DFT results

Formula & Space group & Functional & Remark & Energy of mixing from ScPtSb and ScPtBi in the F-43m structure [meV/atom] \\
\hline
cubic BiPt4Sc4Sb3 & P-43m, no. 215 & r²SCANh & doubtful: it includes the strain energy of another functional's geometry & 1.488 \\